gaseous BHF, name: fluorohydridoboron by ωB97M-V//ωB97X-D3(BJ) (remark: not checked against measurements) → IE_v 9.07 eV, vertical electron affinity EA_v 0.05 eV, EA_ad 0.38 eV, negative-ion vertical detachment energy 0.69 eV
vacuum-separated HfO2 (100) slab containing 6 cation planes and constructed from the non-centrosymmetric orthorhombic structure (space group Pca2_1), polar axis c, with 3 H2O taken up on each face per 25 Å² cell by HSE06 on r2SCAN+rVV10 geometries (remark: not checked against measurements; some molecules are loosely bound and turn easily; sensitive to the arrangement of H) → absolute electrostatic potential energy difference between the vacuum regions on either side of the slab 0.04 eV, ionisation potential shift relative to the clean slab (measured from the bulk valence band maximum, averaged over the two faces) -1.61 eV
reaction Al(CH3)2* + CuCl* → Al(CH3)2Cl* + Cu* on Cu(111) by harmonic transition-state theory on optB88-vdW//rev-vdW-DF2 (remark: the same calculation in rev-vdW-DF2 missed its lab check on barriers; the path may rise further; a lower minimum lies just before the saddle; only an estimate, as no saddle converged) → log10 of the forward rate constant in site⁻¹ s⁻¹ at 200 °C and unit coverages 13.0, log10 of the forward rate constant in site⁻¹ s⁻¹ at 300 °C and unit coverages 12.9, log10 of the forward rate constant in site⁻¹ s⁻¹ at 400 °C and unit coverages 12.8
zincblende zinc selenide, interstitial As atom (As(i)), in the growth that favours it most, with chemical potentials relative to the elements of 0 eV for As by r2SCAN with HSE06 band edges (remark: a lower state may be missing; the guest may have taken a host atom's site; an unsure finite-size correction; not checked against measurements) → E_f(q = +3, EF = E_VBM) 1.67 eV